r²SCAN+rVV10//rev-vdW-DF2 gives an adlayer of CHC on Mo(111) (1.2 nm² cell) an E_form per adsorbate (mean, 0.8 nm⁻², reference states CH4(g), H2(g)) of 1.42 eV, an E_form per adsorbate (mean, 2.5 nm⁻², reference states CH4(g), H2(g)) of 1.25 eV, an E_form per adsorbate (mean, 5.0 nm⁻², reference states CH4(g), H2(g)) of 1.35 eV, an E_form per adsorbate (mean, 5.8 nm⁻², reference states CH4(g), H2(g)) of 1.36 eV, an E_form per adsorbate (mean, 6.7 nm⁻², reference states CH4(g), H2(g)) of 1.67 eV and an E_form per adsorbate (mean, 7.5 nm⁻², reference states CH4(g), H2(g)) of 1.94 eV. optB88-vdW//rev-vdW-DF2 predicts that an adlayer of Cp on Ru(0001) (1.59 nm² cell) (remark: not checked against measurements; lies above a mixture of thinner and denser layers in rev-vdW-DF2) has an E_form per adsorbate (mean, 3.8 nm⁻², reference states CH4(g), H2(g)) of 4.59 eV. optB88-vdW//rev-vdW-DF2 predicts that an adlayer of Cp on Si-terminated C54-TiSi2(111) (1.82 nm² cell) (remark: not checked against measurements) has an E_form per adsorbate (mean, 0.6 nm⁻², reference states CH4(g), H2(g)) of 5.40 eV, an E_form per adsorbate (mean, 1.1 nm⁻², reference states CH4(g), H2(g)) of 5.40 eV, an E_form per adsorbate (mean, 2.2 nm⁻², reference states CH4(g), H2(g)) of 5.39 eV, an E_form per adsorbate (mean, 3.3 nm⁻², reference states CH4(g), H2(g)) of 5.54 eV, an E_form per adsorbate (mean, 3.9 nm⁻², reference states CH4(g), H2(g)) of 5.59 eV and an E_form per adsorbate (mean, 4.4 nm⁻², reference states CH4(g), H2(g)) of 5.67 eV.